Computed values

Within HSE, Ca2MnWO6 (R3, #146) is found to have an energy of formation of -2.60 eV/atom. Within r2SCAN+rVV10, NiAuSn (P6_3/mmc, #194) is found to have an energy of formation of 0.02 eV/atom. Within r²SCAN, La3Si5 (P-62c, #190) is found to have an energy of formation of -0.75 eV/atom. CuZnCr4Se8 (F-43m, #216) was studied in r²SCAN, where its energy of formation equals -0.78 eV/atom. Experimentally, NiO (Fm-3m) has a formation enthalpy of -240 kJ/mol, or -1.24 eV/atom (cubic, 298 K). nickel(II) oxide (Fm-3m, #225) was studied in r2SCAN+U, where its energy of formation equals -1.23 eV/atom. Zr7Ni3 (P6_3mc, #186) was studied in r²SCAN, where its energy of formation equals -0.26 eV/atom. Within r²SCAN, Ti3W2MoB4 (Amm2, #38) is found to have an energy of formation of -0.69 eV/atom. yttrium pentaphosphide (P2_1/m, #11) was studied in r2SCAN+rVV10, where its energy of formation equals -0.66 eV/atom.